DFT results

We ran RPBE on a vacancy–molybdenum defect pair (VRu–MoRu) in hcp Ru (lowest-energy structure on the migration pathway) (remark: a rival form or path lies close; the same calculation in PBEsol missed its lab check) and found that its relaxation volume ΔV_rel is -2.3 Å3. We ran PBE0-D3(BJ) on gaseous MoF3Cl2 and found that its shortest center-to-ligand Mo-F distance is 1.799 angstrom, its largest Mo-F separation between central Mo and a ligand F is 1.871 angstrom, its shortest center-to-ligand Mo-Cl distance is 2.214 angstrom, its largest Mo-Cl separation between central Mo and a ligand Cl is 2.281 angstrom, its partial charge on the central Mo from IAO population analysis is 1.79 e and its QTAIM charge on the central Mo is 2.59 e. We ran DD-PBE0 on amorphous indium zinc oxide (1:5 In:Zn) with one O replaced by N (O site originally coordinated by three Zn (1.96, 1.98, 2.00 Å) and one In (2.23 Å), E_F at the CBM, referenced to ½N2 and ½O2) (remark: a learned potential made the glass; not checked against measurements, and a related check on crystals missed; a single hole may be bound too weakly; one site in one model) and found that its formation energy of the defect in the 0 charge state is 4.65 eV. We ran rev-vdW-DF2//r2SCAN+rVV10 on the reaction Ru(EtCp)(dmpd) → Ru(EtCp)* + dmpd* (Ru(EtCp)(dmpd) = (2,4-dimethylpentadienyl)(ethylcyclopentadienyl)ruthenium) on bare Mo(110) (1.12 nm² cell) (remark: r2SCAN+rVV10 missed its lab check on barriers; a higher saddle may lie on the way) and found that its apparent barrier (transition state vs. separated reactants) is -2.69 eV and its largest step barrier relative to a minimum on the path is 0.89 eV. We ran r2SCAN+rVV10 on SiMe3Cl adsorbed on hydroxylated wurtzite ZnO(0001), with 5.6 bridging OH per nm² (associative (non-dissociative) adsorption at 0.92 nm⁻²) (remark: not checked against measurements; the slab has an unscreened polarization field; at best metastable, as a reacted form is lower in r2SCAN+rVV10) and found that its adsorption energy E_ads (negative = exothermic) is -0.64 eV. We ran r2SCAN+rVV10 on aluminum- and vanadium-doped TiO2 anatase (1 Al and 1 V in place of titanium in 16 formula units) (space group P1, fully optimized lattice, most stable atomic arrangement found, axes referred to ideal anatase with a ≤ b) (remark: not checked against measurements; the cell is polar, so this may be a frozen ferroelectric's response; includes local shifts around the defects) and found that its ionic polarisation using formal charges is 3.8 μC cm⁻². We ran HSE06 hybrid DFT on an undercoordinated Si atom with one dangling bond and one bond each to Ge, O and Si in the vicinity of the interface of SiO2 with strained Si0.5Ge0.5(001) lattice-matched to Si (z = 0.7 Å into Si0.5Ge0.5, with z = 0 at interface 2) (remark: one site in one model; this method missed its lab check) and found that its isotropic part of the 29Si hyperfine tensor at the atom with the largest spin, charge state 0 is -521.4 MHz. We ran RPBE + defect scattering theory on nickel substituting for copper (NiCu) in intermetallic CuAl in C2/m, No. 12 (Cu site, Wyckoff position 4i, nearest neighbor Al at 2.49 Å, β = 125°) (remark: not checked against measurements) and found that its direction-averaged residual resistivity per atomic percent in the dilute limit is 0.994 μΩ cm per at.%.